Computed values

LiCo2GaO4 (C2/m) / PBEsol / shortest Li–neighbor distance in the first coordination shell 1.992 Å / distance from Li to its farthest first-shell neighbor 1.992 Å
LiC (Immm), +4.5% biaxial strain in the (001) plane, other dimensions held / PBEsol (remark: doubtful) / shortest Li–neighbor distance in the first coordination shell 2.283 Å / distance from Li to its farthest first-shell neighbor 2.552 Å
NaLiMn2S4 (Pm) / PBE / shortest Li–neighbor distance in the first coordination shell 2.318 Å / distance from Li to its farthest first-shell neighbor 2.342 Å
Chevrel-phase LiMo6Se8, ε_[1-100] = +3%, uniaxial / PBEsol (remark: doubtful: the cell may not be fully relaxed) / shortest Li–neighbor distance in the first coordination shell 2.508 Å / distance from Li to its farthest first-shell neighbor 2.508 Å
Li6SbBi (R-3m), (0001) plane strained biaxially by +0.5% / r²SCAN (remark: doubtful) / shortest Li–neighbor distance in the first coordination shell 2.823 Å / distance from Li to its farthest first-shell neighbor 2.888 Å
Li3Al2 (R-3m), (0001) plane strained biaxially by +1% / PBEsol (remark: doubtful) / shortest Li–neighbor distance in the first coordination shell 2.738 Å
Li2GaAlO4 (C2/m) / PBEsol / shortest Li–neighbor distance in the first coordination shell 2.086 Å / distance from Li to its farthest first-shell neighbor 2.171 Å
monoclinic Li2ZrO3 (C2/c) / PBE / shortest Li–neighbor distance in the first coordination shell 2.057 Å / distance from Li to its farthest first-shell neighbor 2.430 Å